First-principles data

Crystal  Case  Theory  Remark  Segregation energy with respect to the identical defect in bulk silicon (negative = favourable) [eV]
diffusion of the Ge interstitial or interstitialcy along the Σ5 (210)[001] symmetric tilt grain boundary in diamond-cubic Si  charge 0  r2SCAN meta-GGA  not checked against measurements  -1.48